Simulation summary

- single Ir adatom at a densely packed step edge of Cu(100): transition-state theory on PBEsol with r2SCAN+rVV10's prefactor (remark: the same calculation in r2SCAN+rVV10 missed its lab check on barriers; the adatom is metastable, as it's lower once it enters or rearranges the surface) rate constant k(25 °C) per path for descent of the step by hopping 1e-22 s⁻¹, rate constant k(100 °C) per path for descent of the step by hopping 9e-16 s⁻¹, rate constant k(250 °C) per path for descent of the step by hopping 7.6e-08 s⁻¹, rate constant k(400 °C) per path for descent of the step by hopping 0.0019 s⁻¹
- a single Ru adatom at an A step (with a square microfacet), with Ge in every third site of its edge, of Ru(0001): transition-state theory on r2SCAN+rVV10 with PBEsol's prefactor (remark: this method missed its lab check on barriers; the program warned about an electronic state; functionals disagree on its spin; the slab's magnetism may be an artefact; the added element's arrangement is assumed) rate constant k(25 °C) per path for descent of the step by hopping 0.014 s⁻¹, rate constant k(100 °C) per path for descent of the step by hopping 10 s⁻¹, rate constant k(250 °C) per path for descent of the step by hopping 19000 s⁻¹, rate constant k(400 °C) per path for descent of the step by hopping 1.2e+06 s⁻¹